DFT results

| Formula | Symmetry | System | Method | Remark | Magnetic moment per atom [μ_B/atom] |
|---|---|---|---|---|---|
| NiFe2 | Fm-3m | - | WC | - | 2.11 |
| SnReSe4 | P2/m | - | DFT (PBE) | doubtful: the run may have ended in a false, metastable or unconverged electronic or spin state | 0.16 |
| Co$_{2}$WTeO$_{8}$ | P2 | - | r2SCAN+rVV10 | - | 0.50 |
| KTl2VF6 | P-1 | - | r2SCAN meta-GGA | - | 0.20 |
| BaCoSnS$_{4}$ | I-4 | - | DFT (PBE) | - | 0.43 |
| Na2PrTe2F | Cmmm | constrained to the Na2ScTe2F lattice | DFT (PBE) | - | 0.33 |
| MnAl | Pm-3m | fixed MnPt cell | r2SCAN+rVV10 | - | 1.68 |
| La$_{2}$CoFeO$_{6}$ | P4/mmm | - | DFT (PBE) | - | 0.45 |